Computed values

When one Mo atom on free-standing nanoporous graphene with a pore made by removing one carbon hexagon, its 6 rim atoms replaced by N (relaxed adsorption geometry) is calculated with r2SCAN+rVV10 (remark: the spin state depends on the k-mesh), the atomic moment of molybdenum by Hirshfeld analysis is 3.52 Bohr magnetons and the spin moment of the whole cell (N↑ − N↓) is 2.16 Bohr magnetons.

We ran r2SCAN+rVV10 on free-standing defect-free H-phase MoS2 monolayer with one Mo adatom, at 4% biaxial tensile strain (relaxed adsorption geometry) (remark: the spin state depends on the k-mesh) and found that its atomic moment of molybdenum by Hirshfeld analysis is 3.56 Bohr magnetons and its spin moment of the whole cell (N↑ − N↓) is 4 Bohr magnetons.

When Mo single atom on pristine 1T-phase PtSe2 monolayer, free-standing (relaxed adsorption geometry) is calculated with r2SCAN+rVV10 (remark: the spin state depends on the k-mesh), the atomic moment of molybdenum by Hirshfeld analysis is 4.09 Bohr magnetons and the spin moment of the whole cell (N↑ − N↓) is 6 Bohr magnetons.